Within PBE, α-magnesium hydride (under an applied pressure of 8 GPa) is found to have a relative volume change of -12.19 %.

Pb₂HgSn₂Te₅ [P4mm] (under an applied pressure of 1 GPa) was studied in r2SCAN, where its relative volume change equals -2.178 %.

Within PBE, scandium niobate [P4̄m2] (under an applied pressure of 5 GPa) is found to have a relative volume change of -2.876 %.

Within PBE+D3(BJ), Janus SnSSe [P3m1] (at 1 GPa) is found to have a relative volume change of -3.052 %.

rhombohedral LaFeO3 [R-3c] (at 6 GPa) was studied in PBEsol, where its relative volume change equals -3.131 %.

Within PBEsol, K5AgTe3 [P-62m] (at 1 GPa) is found to have a relative volume change of -8.103 %.

bismuth ferrite [P4mm] (under an applied pressure of 3 GPa) was studied in rev-vdW-DF2, where its relative volume change equals -3.343 %.

Within PBEsol, CaPbSn2O6 [P4/mmm] (at 20 GPa) is found to have a relative volume change of -9.311 %.

Within PBE, LaNi₃Pb₂ [P6/mmm] (under an applied pressure of 1.5 GPa) is found to have a relative volume change of -1.690 %.

Within PBE+D3(BJ), W2SeTe3 [P3m1] (at 3 GPa) is found to have a relative volume change of -4.913 %.

Cu2AsCl [P-6m2] (at 8 GPa) was studied in PBE+D3(BJ), where its relative volume change equals -12.42 %.

Within rev-vdW-DF2, BePb4SSe4 [I4mm] (at 4.5 GPa) is found to have a relative volume change of -8.699 %.

smithsonite (zinc carbonate) (under an applied pressure of 15 GPa) was studied in PBEsol, where its relative volume change equals -9.093 %.

K5NaSe3 [P-62m] (at 1.5 GPa) was studied in PBE, where its relative volume change equals -10.50 %.

Within r²SCAN+D3(BJ), Sn₅MgO₆ [P4mm] (under an applied pressure of 4 GPa) is found to have a relative volume change of -9.474 %.

Within PBE, Ti₃SnS₈ [P4̄m2] (under an applied pressure of 5 GPa) is found to have a relative volume change of -5.909 %.

GeSn₄S₂Te₃ [I4mm] (under an applied pressure of 1 GPa) was studied in r2SCAN, where its relative volume change equals -2.632 %.

CrNbCSi [R3m] (under an applied pressure of 3 GPa) was studied in PBEsol, where its relative volume change equals -1.458 %.

PbHgSe₂ [P6̄m2] (under an applied pressure of 1 GPa) was studied in PBE+D3(BJ), where its relative volume change equals -3.330 %.

Ti₂InN [P6₃/mmc] (under an applied pressure of 3 GPa) was studied in PBEsol, where its relative volume change equals -1.906 %.

Pb₂SnTiO₆ [P4/mmm] (under an applied pressure of 3 GPa) was studied in PBEsol, where its relative volume change equals -1.633 %.

Within PBEsol, sodium bismuth sulfide [R3̄m] (under an applied pressure of 3 GPa) is found to have a relative volume change of -5.884 %.

Au₂CuSn₃ [R3̄c] (under an applied pressure of 1.5 GPa) was studied in PBEsol, where its relative volume change equals -1.552 %.

GaAl₂BN₄ [P6̄m2] (under an applied pressure of 1 GPa) was studied in PBE+D3(BJ), where its relative volume change equals -2.927 %.

Within LDA, Ti₃Nb₂N₅ [R3̄m] (under an applied pressure of 6 GPa) is found to have a relative volume change of -1.740 %.

Ga₅Te₃S₂ [I4/mmm] (under an applied pressure of 2 GPa) was studied in PBE+D3(BJ), where its relative volume change equals -3.466 %.

Cs₂PdC₂ [P3̄m1] (under an applied pressure of 2 GPa) was studied in PBE, where its relative volume change equals -7.527 %.

Within PBE, BaCrSb2 [I4/mmm] (at 4 GPa) is found to have a relative volume change of -8.043 %.

Within PBE, MgNiFe₄O₈ [R3m] (under an applied pressure of 6 GPa) is found to have a relative volume change of -3.527 %.

Sr₃SiS [P3m1] (under an applied pressure of 1 GPa) was studied in PBEsol, where its relative volume change equals -6.277 %.

Cu4OCl2 [I4/mmm] (at 3 GPa) was studied in PBEsol, where its relative volume change equals -4.112 %.

wurtzite aluminum phosphide [P6₃mc] (under an applied pressure of 4 GPa) was studied in PBEsol, where its relative volume change equals -4.134 %.